Computed values

Calculations on an ordered Mg0.75Zn0.25Au(110) slab (P4/mmm, No. 123) (9.2-Å-thick slab) with HSE06 yield a work function of 4.24 eV. With HSE06, we obtain for the (100) surface of Zr5TiC6 (C2/m) (13.8 Å film) a work function of 4.04 eV. Calculations on the (110) surface of Co5Ga4Al (P4/mmm) (4.0 Å film) with HSE06 (remark: doubtful) yield a work function of 4.34 eV. Calculations on a Ga8InZn6(0001) slab (R-3, No. 148) (9.4-Å-thick slab) with LDA yield a work function of 4.19 eV.